According to r2SCAN, a Sc5NiAg4(110) slab in P4/mmm (thickness t = 4.6 Å) has an E_vac − EF of 3.42 eV.

At the PBEsol level, the (101) surface of Tb2BiO2 in I4/mmm (3.7 Å film) shows an E_vac − EF of 3.47 eV.

At the r2SCAN level, a (110) film of TiNb (film thickness ~10 Å) shows an E_vac − EF of 4.74 eV.

At the r2SCAN+SOC level, an IrPdCuGa(110) slab in F-43m (thickness t = 10.6 Å) shows an E_vac − EF of 4.93 eV.

According to HSE06, an YTi2Ir2(100) slab in I4/mmm (thickness t = 8.4 Å) has an E_vac − EF of 3.58 eV.

At the r2SCAN+SOC level, a HfTi2C(100) slab in Cmmm (thickness t = 4.6 Å) shows an E_vac − EF of 3.99 eV.

At the WC level, a Pd2AuZn(110) slab in Fm-3m (thickness t = 8.8 Å) shows an E_vac − EF of 4.98 eV.

According to HSE06, an Ir2Si(010) slab in Pnma (thickness t = 4.0 Å) has an E_vac − EF of 5.15 eV.

At the HSE06 level, a (11-20) film of TiRhGe (film thickness ~9 Å, plane indexed on the ordered lattice, Ir replacing the outermost Rh atoms) shows an E_vac − EF of 4.55 eV.

At the PBEsol level, a (100) film of Y2NBi (film thickness ~11 Å, plane indexed on the ordered lattice, La replacing the outermost Y atoms) shows an E_vac − EF of 2.95 eV.

According to r2SCAN, the (100) surface of SrPdP in I41md (8.4 Å film) has an E_vac − EF of 3.18 eV.

At the HSE06 level, the (100) surface of Sc2ZrAl5 in I4/mmm (10.2 Å film) shows an E_vac − EF of 3.80 eV.

According to PBEsol, a NiAu(110) slab in P4/nmm (thickness t = 8.0 Å) has an E_vac − EF of 5.19 eV.

According to r2SCAN, an InGa3AsSb3(010) slab in Cm (thickness t = 11.0 Å) has an E_vac − EF of 4.39 eV.

According to HSEsol, an IrIn2(101) slab in I4/mcm (thickness t = 12.8 Å) has an E_vac − EF of 4.52 eV.

At the PBEsol level, a Ni5Cu(101) slab in P4/mmm (thickness t = 7.2 Å) shows an E_vac − EF of 4.70 eV.

At the HSE06 level, an Ag3Zn3Al(0001) slab in P63/m (thickness t = 4.4 Å) shows an E_vac − EF of 4.19 eV.

At the PBEsol level, a Ta5W4Ru(110) slab in P4/mmm (thickness t = 6.8 Å) shows an E_vac − EF of 4.86 eV.

At the PBEsol+SOC level, a sheet of Hf2VS4Te2 in C2/m (1L) shows an E_vac − EF of 5.40 eV.

At the r2SCAN level, a (110) film of Ti2VSn (film thickness ~12 Å, plane indexed on the ordered lattice, Si replacing the outermost Sn atoms) (remark: doubtful: the cells may be in different spin or electronic states, so their differences needn't come from the stated change) shows an E_vac − EF of 4.19 eV.

According to LDA, the (110) surface of HfZrMoIr in F-43m (6.9 Å film) has an E_vac − EF of 4.17 eV.

At the HSE06 level, a Sc6In2O(111) slab in Fm-3m (thickness t = 15.4 Å) shows an E_vac − EF of 3.90 eV.

At the HSE06 level, a RhSnTe(010) slab in P21/c (thickness t = 9.9 Å) shows an E_vac − EF of 4.76 eV.

At the LDA level, a (0001) film of Fe2Co3 (about 8 Å thick ({111} on the underlying cubic axes), with Mn for the outermost Co) shows an E_vac − EF of 3.92 eV.

At the PBEsol level, a SrRhGe3(100) slab in I4mm (thickness t = 8.8 Å) shows an E_vac − EF of 3.84 eV.

According to r2SCAN, a NbCoGe(001) slab in Pnma (thickness t = 7.1 Å) has an E_vac − EF of 4.08 eV.

According to HISS, the (110) surface of V5Al4 in I4/mmm (12.2 Å film) has an E_vac − EF of 4.70 eV.

According to MS-B86bl, a Zr3Ga3Al(100) slab in C2/m (thickness t = 9.7 Å) has an E_vac − EF of 3.61 eV.

According to HSE06, a (100) film of Pt4In (slab thickness ca. 9 Å, Miller indices {310} in the underlying cubic lattice, Pd substitution at the outermost Pt positions) has an E_vac − EF of 4.76 eV.

According to r2SCAN, a ZrNb3CN3(11-20) slab in P3m1 (thickness t = 4.6 Å) has an E_vac − EF of 3.88 eV.

At the r2SCAN level, the (110) surface of MgScRhZn in F-43m (4.5 Å film) shows an E_vac − EF of 3.37 eV.

At the HSE06 level, a Ra2YMoO6(110) slab in Fm-3m (thickness t = 6.0 Å) shows an E_vac − EF of 3.14 eV.